Simulation summary

[r2SCAN] hexagonal Y5ZnSn3 [P6_3/mcm, #193]: volume = 27 Å³ per atom
[HSE06] ZnPSe2S [C2/m]: volume = 25 Å³ per atom
[r2SCAN] monoclinic Ba2OsO6 [C2/m, #12]: computed least direct gap = 1.49 eV
[r²SCAN+rVV10] orthorhombic Sc2VO5 [Cmc2_1, #36]: shear modulus = 66 GPa, Young's modulus = 176 GPa